Simulation summary

Calculations on Sn substituting for Ga (next to 2 N) in In2Ga2NAs3 (Pm) (25% Sn) with PBEsol+D3 yield a theoretical largest energy gap near the Fermi level of 0.417 eV and a theoretical ε(lowest unoccupied) − ε(highest occupied) of 0.000 eV.
With hybrid DFT (HSE06), we obtain for Nb substituting for Ti in HfTiO4 (I-4m2) (under -1.6% of biaxial strain in the (001) plane, 1 in 5) a theoretical largest energy gap near the Fermi level of 3.647 eV and a theoretical ε(lowest unoccupied) − ε(highest occupied) of 0.000 eV. Experimentally, HfTiO4 (orthorhombic, Pbcn) has an optical gap of 3.42 eV (film, as deposited, indirect allowed transition, XPS Hf:Ti 0.48:0.52, optical absorption).
Calculations on the neutral V$_{Cd}$ defect (6-fold site) in Cd$_{2}$Mn$_{3}$O$_{8}$ (P6$_{3}$mc, #186) (26-atom simulation cell) with B3LYP yield a theoretical largest energy gap near the Fermi level of 1.512 eV, a theoretical ε(lowest unoccupied) − ε(highest occupied) of 0.349 eV, a M$_{tot}$ per cell of 16 Bohr magnetons and a largest on-site spin moment of 2.938 Bohr magnetons.
With HSE06@PBE, we obtain for Zn2SSe (C222) (under +0.75% of biaxial strain in the (110) plane ({100} on the underlying cubic axes)) a theoretical largest energy gap near the Fermi level of 2.442 eV and a theoretical ε(lowest unoccupied) − ε(highest occupied) of 2.442 eV.
Calculations on ordered Ga$_{0.5}$Al$_{0.5}$N (P3m1, #156) with DFT (r2SCAN) yield a theoretical largest energy gap near the Fermi level of 3.384 eV and a theoretical ε(lowest unoccupied) − ε(highest occupied) of 3.384 eV.
With DFT (r2SCAN), we obtain for cristobalite-type GeO$_{2}$ (P4$_{1}$2$_{1}$2, #92) a theoretical largest energy gap near the Fermi level of 3.714 eV and a theoretical ε(lowest unoccupied) − ε(highest occupied) of 3.714 eV. Experiment gives GeO2 (rutile, P42/mnm) an optical gap of 5.35 eV (direct-allowed transition).
With WC, we obtain for the neutral Cd$_{Zn}$ defect (site 1 of 2) in Mg$_{3}$CdZn$_{2}$O$_{6}$ (P3m1, #156) (36-atom simulation cell) a theoretical largest energy gap near the Fermi level of 0.833 eV and a theoretical ε(lowest unoccupied) − ε(highest occupied) of 0.833 eV.
Calculations on a neutral S vacancy (site 3 of 6) in SnPS3 (Pc) (40-atom cell) with hybrid DFT (HSE06) yield a theoretical largest energy gap near the Fermi level of 2.485 eV and a theoretical ε(lowest unoccupied) − ε(highest occupied) of 2.485 eV.